Simulation summary

At the r2SCAN+rVV10 with HSE06 band edges level, a Si atom occupying an Al lattice site in ordered AlSb<sub>0.75</sub>As<sub>0.25</sub> (P-43m) (at the defect's most favorable μ limit) shows a formation energy in the +1 charge state with the Fermi level at the valence band maximum of 0.05 eV, a formation energy in the 0 charge state with the Fermi level at the valence band maximum of 1.45 eV and a formation energy in the -1 charge state with the Fermi level at the valence band maximum of 3.25 eV. According to DFT-r2SCAN, the (100) surface of Mg2CrRh5B2 (P4/mbm) (ending in B over Rh) has a workfunction of 5.0 eV. At the DFT-r2SCAN level, the (011) surface of NbZnAl (Imma) (ending in Nb over Al) shows a workfunction of 4.0 eV. According to DFT-HSE06, a (110) slab of BeS<sub>2</sub>Zn (Pna2<sub>1</sub>) (top layer ZnS, then ZnS, from the bulk band edges) has a CBM depth below vacuum of 2.1 eV. According to DFT-r2SCAN, a (10-1) slab of high-temperature trivanadium pentoxide (C2/c) (top layer half a plane of O, then O and V) has a scalar surface stress ½ Tr f (positive if tensile) of -0.5 N/m. According to DFT-r2SCAN, a disordered solid solution of FeAl<sub>0.733</sub>Si<sub>0.267</sub> (P4/mmm) has a mean atomic volume of 12 Å^3/atom. According to DFT-r2SCAN, the (111) surface of FeSi-type OsSi (P213) (ending in Os over 3 Si, from the bulk band edges) has an IP of 4.8 eV. At the DFT-r2SCAN level, a (100) slab of AuGeLi<sub>2</sub> (F-43m) (top layer half a plane of LiAu, then LiGe) shows a scalar surface stress ½ Tr f (positive if tensile) of 0.8 N/m. At the r2SCAN+U level, monoclinic lutetium nickelate shows an E_above_hull of 0.0 meV/atom and a ρ of 9.10 g cm⁻³. According to r2SCAN+U+rVV10, Cl<sub>8</sub>Mn<sub>3</sub>Na (C2/m) has a Mn–Cl nearest-neighbor distance of 2.33 angstrom and a Na–Cl nearest-neighbor distance of 2.66 angstrom. According to DFT-HSE06, a Zn vacancy defect adjacent to a N atom occupying a Te lattice site in zinc telluride (ZnTe) (F-43m) (remark: N_Te–v_Zn can rearrange into a lower defect) has a pairing energy for Fermi level in the middle of the gap (energy released on pairing) of -0.79 eV, a pairing energy for Fermi level at the conduction band minimum (energy released on pairing) of -1.21 eV and a pairing energy for neutral defects (energy released on pairing) of 0.34 eV. According to DFT-HSE06, a P atom occupying a Si lattice site adjacent to a N atom occupying a C lattice site in 4H-silicon carbide has a metastable transition level ε(+/2+) measured from the VBM of 2.07 eV, a metastable transition level ε(+/2+) measured down from the CBM of 1.07 eV, a metastable transition level ε(0/+) measured from the VBM of 1.98 eV and a metastable transition level ε(0/+) measured down from the CBM of 1.16 eV. According to DD-RSH-CAM, a S vacancy defect in Ag<sub>3</sub>NbS<sub>2</sub>Se<sub>2</sub> (Cmm2) has a transition level ε(-/0) measured from the VBM of 2.60 eV and a transition level ε(-/0) measured down from the CBM of 0.38 eV. According to DFT-HSE06, a random alloy of Ag1.5Cu0.5CdGeS4 (Pmn21) has a calculated electronic band gap of 1.6 eV. According to DFT-r2SCAN, a neutral O vacancy defect in CaCu<sub>2</sub>O<sub>3</sub> (Pmmn) (lattice site 4e, (x, y, z) = (0.25, 0.08, 0.59), at the O-rich chemical potential) has a formation energy of 2.7 eV. According to DFT-HSE06, a Cl atom occupying a S lattice site in Ba<sub>2</sub>S<sub>4</sub>Ti (P2<sub>1</sub>/m) (2e Wyckoff site, (x, y, z) = (0.63, 0.25, 0.95)) (remark: further charges may be stable) has a transition level ε(0/+) measured from the VBM of 2.33 eV and a transition level ε(0/+) measured down from the CBM of 0.97 eV. According to DFT-HSE06, yttrium bromide (YBr<sub>3</sub>) (R-3) has a calculated band gap energy E<sub>g</sub> of the free-standing monolayer of 5.32 eV. According to r2SCAN with HSE06 band edges, SnNb2O6 (C2/c) has an n-type Fermi-level limit below the conduction band edge of 0.35 eV. At the r2SCAN+rVV10 level, a random alloy of CdGe0.625Si0.375As2 (I-42d) shows an E<sub>f</sub> of -0.2 eV per atom. At the DFT-r2SCAN level, the (100) surface of TmN (Fm-3m) (ending in TmN over TmN) shows a surface energy per unit area of 1.3 J m-2. According to DFT-r2SCAN, F on O's site next to Mg on Al's site in rhombohedral LaAlO3 (R-3c) has an E<sub>rel</sub> (lowest found at r = 4.14 Å, q = 0, zero at the nearest pair) of 0.27 eV, an E<sub>rel</sub> (lowest found at r = 4.34 Å, q = 0, zero at the nearest pair) of 0.26 eV and an E<sub>rel</sub> (lowest found at r = 4.35 Å, q = 0, zero at the nearest pair) of 0.26 eV. According to r2SCAN with HSE06 band edges, a Mn atom occupying a Ga lattice site in strontium gallate (SrGa<sub>2</sub>O<sub>4</sub>) (P2<sub>1</sub>/c) (4e Wyckoff site, (x, y, z) = (0.22, 0.56, 0.37)) (remark: further charges may be stable) has an unpaired-electron count n<sub>unp</sub> at a net charge of +2 of 2, an unpaired-electron count n<sub>unp</sub> at a net charge of +1 of 3, an unpaired-electron count n<sub>unp</sub> at a net charge of 0 of 4 and an unpaired-electron count n<sub>unp</sub> at a net charge of -1 of 5. At the r2SCAN+rVV10 level, a (001) slab of Cl<sub>5</sub>Cs<sub>2</sub>Dy (Pnma) (top layer Cs, then Cl and 2 Cl) shows a change in distance of the outermost Cs atoms from the slab midplane on relaxation of -0.16 angstrom. At the DFT-r2SCAN level, Ru<sub>2</sub>Si<sub>2</sub>Th (I4/mmm) shows a DOS at E<sub>F</sub> with SOC of 0.46 per eV per atom.